First-principles data

crystal & symmetry & theory & formation energy [eV per atom] \\
\hline
tetragonal CaYbS$_{2}$ & P4/mmm, #123 & DFT (r2SCAN) & -2.45 \\
orthorhombic Mn$_{4}$As$_{2}$Se & Cmcm, #63 & DFT (r2SCAN) & -0.56 \\